At the r2SCAN with HSE06 band edges level, Bi_Sc in rhombohedral Bi₃ScO₆ in R3̄ (Wyckoff 3a (0, 0, 0), at the chemical potential limit that most favors the defect) (remark: further charges may be stable) shows a formation energy with the Fermi level at midgap of 0.90 eV.
At the r2SCAN with HSE06 band edges level, S_F in tetragonal Mg₂NF in I4₁/amd (at the chemical potential limit most favorable to the defect) (remark: further charges may be stable) shows a formation energy with the Fermi level at midgap of 2.78 eV.
According to r2SCAN with HSE06 band edges, Mn_Sc in monoclinic YScO₂Se in P2₁/m (at the chemical potential limit most favorable to the defect) has a formation energy with the Fermi level at midgap of 0.99 eV.
According to r2SCAN with HSE06 band edges, Cr_W in monoclinic YWN₃ in C2/c (at the chemical potential limit most favorable to the defect) has a formation energy with the Fermi level at midgap of 1.99 eV.
At the r2SCAN with HSE06 band edges level, Cl on O's site in V2Te2O9 in P21/c (site 4e at 0.19 0.64 0.95, in the growth that favours it most) (remark: further charges may be stable) shows a formation energy with the Fermi level at midgap of 0.76 eV.
According to r2SCAN+rVV10 with HSE06 band edges, Hgᵢ in tetragonal ordered Hg₀.₅Zn₀.₅Te in P4̄m2 (at the chemical potential limit most favorable to the defect) (remark: further charges may be stable) has a formation energy with the Fermi level at midgap of 1.51 eV.
According to r2SCAN with HSE06 band edges, Hᵢ in orthorhombic Ba₂Ga₆O₁₁ in Pnnm (at the chemical potential limit most favorable to the defect) has a formation energy with the Fermi level at midgap of 0.68 eV.
According to r2SCAN with HSE06 band edges, O_N in orthorhombic ordered Sc₀.₅Al₀.₅N in Pmc2₁ (Wyckoff position 2b at (0.5, 0.36, 0.1), most favourable chemical potential limit for the defect) has a formation energy with the Fermi level at midgap of -0.35 eV.
According to r2SCAN+rVV10 with HSE06 band edges, O on S's site in 1T-HfS2 in P-3m1 (in the growth that favours it most) has a formation energy with the Fermi level at midgap of 0.73 eV.
At the r2SCAN with HSE06 band edges level, N_O in OI-HfO₂ (Wyckoff position 8c at (0.13, 0.71, 0.37), growth conditions giving the defect its lowest formation energy) shows a formation energy with the Fermi level at midgap of 1.65 eV.
At the r2SCAN with HSE06 band edges level, Ba_Zr in polar orthorhombic ZrO₂ (at the chemical potential limit most favorable to the defect) shows a formation energy with the Fermi level at midgap of 2.53 eV.
At the r2SCAN with HSE06 band edges level, In_Mg in MgO (at the chemical potential limit most favorable to the defect) (remark: further charges may be stable) shows a formation energy with the Fermi level at midgap of 0.75 eV.
At the r2SCAN with HSE06 band edges level, W_Nb in monoclinic Ca₂LaNbO₆ in Pc (at the chemical potential limit most favorable to the defect) shows a formation energy with the Fermi level at midgap of -0.80 eV.
At the r2SCAN+rVV10 with HSE06 band edges level, Ba on K's site in K3OI in Pm-3m (in the growth that favours it most) (remark: further charges may be stable) shows a formation energy with the Fermi level at midgap of 0.51 eV.
According to r2SCAN with HSE06 band edges, Sn on Ga's site in ZnInGaO4 in R3m (in the growth that favours it most) (remark: further charges may be stable) has a formation energy with the Fermi level at midgap of -0.69 eV.
According to r2SCAN with HSE06 band edges, Si_V in orthorhombic LaV₂O₆(IO₃) in Pbcm (4c site at fractional coordinates (0.47, 0.25, 0), chemical potentials from the compound's predicted decomposition products) (remark: further charges may be stable) has a formation energy with the Fermi level at midgap of 1.36 eV.